tetragonal (P42/nmc) phase of Hf0.5Zr0.5O2 doped with Tb on 6.25% of cation sites, with 1.56% of the O sites vacant for charge compensation, zero stress, one Hf15Zr15Tb2O63 special quasirandom structure (SQS) | r²SCAN+rVV10 | cell volume divided by the number of cation sites: 33.47 Å3
CoCl adsorbed on Al/Co-terminated CoAl(110) precovered with 5.5 C2H5 per nm², 0.91 nm² cell | r²SCAN+rVV10//rev-vdW-DF2 (remark: the same calculation in rev-vdW-DF2 missed its lab check on clean surfaces; the energy of spin polarization is rev-vdW-DF2's; the program warned about an electronic state; the search may have missed a lower arrangement of the layer; the slab's lower magnetic state isn't used) | formation energy referenced to solid Co and gas-phase HCl and H2: -0.23 eV
Ni2Si [Pnma], point defect S_i, in equilibrium with H2S and H2 at 1 bar each, compound phases excluded | RPBE on rescaled r²SCAN geometries (remark: not checked against measurements; the small cell strains the interstitial, raising its energy) | log10 of the sulfur solubility (atoms per host atom) at 100 °C: -62.2 | log10 of the sulfur solubility (atoms per host atom) at 400 °C: -35.8 | log10 of the sulfur solubility (atoms per host atom) at 800 °C: -23.4
amorphous In-Ga-Zn oxide (In:Ga:Zn = 2:3:1), O atom (bonded to 2 In and 1 Ga; 2.94 Å from the defect) at an O vacancy holding two H (charge +2; as one H on metal and a hydroxyl; the missing O was bonded to 2 In and 2 Ga; nearest metals Ga at 1.9 Å, Ga at 2.4 Å, In at 2.5 Å, In at 3.0 Å and In at 3.4 Å) | r2SCAN meta-GGA (remark: not checked against measurements; a learned potential made the glass; without the cell's charged background, about 0.2 eV higher per unit of positive charge; with the core hole its sign may differ) | O 1s binding energy shift without final-state effects, relative to the O average in the defect-free film: 0.41 eV | defect-induced initial-state shift in the O 1s binding energy of the same atom: 0.11 eV
interstitial H in amorphous In-W-Zn oxide (In:W:Zn = 3:1:2), charge +1, as a hydroxyl whose O is bonded to In at 2.22 Å, In at 2.32 Å, W at 2.32 Å, with the next O 2.11 Å from H | r2SCAN meta-GGA (remark: a learned potential made the glass; this method's wavenumbers just missed their lab check) | harmonic O–H stretch wavenumber: 3706 1/cm | interatomic distance of the O–H bond: 0.968 Å | net charge on H by Bader partitioning: 0.60 e
a-SiO2 bearing 4.1 Si–CH3 groups per nm², one impact of a neutral 25 eV Ar atom, normal incidence, trajectory passing 0.98 Å from a H atom 1.2 Å above the top and 1.54 Å from a H atom 1.4 Å above the top, slab at 0 K, depth measured down from the host's highest atom, negative above it | r²SCAN molecular dynamics (remark: the total energy wasn't well conserved; one trajectory, not a mean; a learned potential made the glass) | potential energy gained by the system at time 45.2 fs: 9.48 eV | potential energy gained by the system at time 47.5 fs: 10.72 eV | potential energy gained by the system at time 124 fs: 10.79 eV | potential energy gained by the system at time 255.5 fs: 9.83 eV | potential energy gained by the system at time 389.3 fs: 7.85 eV | potential energy gained by the system at time 567.9 fs: 5.10 eV
non-crystalline InGaZnO4 with 6.9 surface OH per nm², reaction O-H* + O-Zr(NEtMe)3* → (O)2Zr(NEtMe)2* + HNEtMe (later ligand exchange; following O-H* + Zr(NEtMe)4 → O-Zr(NEtMe)3* + HNEtMe; the grafted Zr is bonded to one O and one OH of the surface), 1.16 nm² simulation cell | RPBE//r²SCAN+rVV10 (remark: r2SCAN+rVV10 missed its lab check on barriers; a higher saddle may lie on the way; may be largely strain; one patch of a glass that a learned potential made; other bonds change too; the forward barrier counts from a state in which a bond has already changed; the saddle covers only a later part of the step; the saddle may be that of another motion) | max(Ej − Ei) over all states i and later states j of the reaction path, including the desorbed state: 0.16 eV
initially bare Nb(110), after adsorbing 3.3 I per nm², 0.92 nm² cell | RPBE//r²SCAN+rVV10 (remark: r2SCAN+rVV10 missed its lab check on level shifts) | E_vac − EF: 3.81 eV | change in work function from the unmodified surface: -0.57 eV
Mg [P63/mmc], cleavage along the (0001) plane, cleaved between atomic layers spaced 2.57 Å apart | r2SCAN meta-GGA | number of broken bonds per unit area: 34.4 per nm² | elastic stiffness C′_33 (x′_3 along the plane normal): 77 GPa
Si3N4 on the polar faces of Al0.25Ga0.75N, Al atom (bonded to 3 N at 1.87 to 1.88 Å and 1 Se at 2.38 Å; bonded to the added Se; 1.0 Å into the Al0.25Ga0.75N from the interface at the metal face (0001) of Al0.25Ga0.75N) at an N dangling bond (backed by two Si and one Al) with Se in place of the N (charge +1; spin moment 1 μB; 1.4 Å into the amorphous Si3N4 from the interface at the metal face (0001) of Al0.25Ga0.75N) in a stack | r²SCAN ΔSCF on HSE06 geometries (remark: atoms' shifts narrowly missed their lab check; one small model of the interface; the mean of any spin-split line; its carriers may lie in a trap of the stack's own; the frozen core made Al's shifts 12% off in test molecules) | Al 2p CLS vs. the same atom with the defect absent: -0.02 eV
clean Ru(0001), band of the symmetric Ru-B stretch of B bonded to three Ru (one mode per cell) at the reacting site after the step BH3 → BH2* + H*, slab model with a cell area of 1.0 nm² | r²SCAN+rVV10 (remark: such values missed their lab check in r2SCAN+rVV10; the product may have lower forms) | harmonic normal-mode frequency: 550 1/cm | harmonic wavenumber ν̃ of the deuterated analogue (D instead of H): 539 1/cm
β-Ga2O3, V_O-C_O complex, charge -1, spin 1/2, on the O site with 3 Ga at a mean 1.91 Å and the O site with 4 Ga at a mean 2.01 Å, about Cs symmetry, nucleus: O with 4 Ga at 1.89 to 2.06 Å, 1.89 Å from the atom with the most spin | r²SCAN on HSE06 geometries (remark: this charge is never the stable one; in a test radical the isotropic part was over 25% off the all-electron value) | ¹⁷O A_iso: -45.5 MHz | ¹⁷O dipolar hyperfine coupling T (A∥ = a_iso + 2T): -8.87 MHz
a shorted capacitor of tetragonal (P4mm) BaTiO3 (001) between Pt(001) electrodes, 17 cation planes thick, ending in BaO, fcc Pt strained to fit the film, abrupt single-domain model, with La in place of all the outermost cations at its top interface, polarized away from the top interface, reached by spontaneous reversal from the opposite polarity | TASK on r²SCAN+rVV10 geometries (remark: the same calculation in HSE06 missed its lab check) | n-type Schottky barrier with polarisation pointing away from the interface: 1.27 eV | electron barrier height for polarization directed toward the interface: 1.44 eV | φBp at the interface where P points from the electrode into the film: 1.36 eV | hole Schottky barrier height with polarization pointing toward the interface: 1.19 eV
amorphous SiBCN with 8 at.% H (Si28B24N54C8H10 model), one Xe atom, static structure, most stable location in one simulation box, center-to-nearest-atom distance in undisturbed glass: 2.68 Å, shortest contact: Xe···H 2.74 Å | r²SCAN+rVV10 (remark: the glass is a bond-switching model; bonds of the glass change; counted from a lower form of the glass) | rigid-host harmonic ω_max of the guest: 120 1/cm | 2nd highest harmonic vibrational wavenumber of the guest in the rigid glass: 90 1/cm | 3rd largest harmonic wavenumber of the guest species with the host immobilized: 50 1/cm
HCOO* on CO-precovered Ir(211), 9.1 CO nm⁻², periodic surface cell of 1.09 square nanometres | rev-vdW-DF2 | shortest O–Ir bond length between adsorbate and surface: 2.11 Å | d_O–C of the adsorbed species: 1.27 Å | d_C–H of the adsorbed species: 1.11 Å
extra Ag atom in hydrogenated amorphous silicon carbide (SiC:H) with 42% H, total cell charge 0, mean over cells of the lowest-energy site | r²SCAN+rVV10 on r²SCAN geometries (remark: not checked against measurements; the glass is a bond-switching model) | solution energy referenced to bulk Ag: 2.14 eV | insertion energy relative to an isolated Ag atom: -1.03 eV